DFT results

According to RPBE, Pt impurity at the (11-21) symmetric tilt boundary with [1-100] tilt axis in hexagonal close-packed Ru (solute concentration at the boundary of 1 atom/0.84 nm²) (remark: the same calculation in r2SCAN missed its lab check) has an impurity segregation energy from substitutional solution in bulk ruthenium, energetically most favourable site (negative if bound) of -0.14 eV.

At the RPBE level, interfacial S at coincident Ru(0001)/TiN(001) (A = 1.01 nm² per solute, coincidence lattice of 16:11 surface meshes, azimuthal rotation 4.3°, TiN strained by 3.1% and -0.2%) (remark: not checked against measurements; an idealized interface, with no sites tried inside the TiN) shows an impurity segregation energy from substitutional solution in bulk ruthenium, energetically most favourable site (negative if bound) of -2.28 eV.